DFT results

HfTa₂N₃ [No. 164] was studied in MACE-MPA-0 (machine-learned potential) (remark: without LO-TO splitting), where its top optical phonon equals 500 cm-1.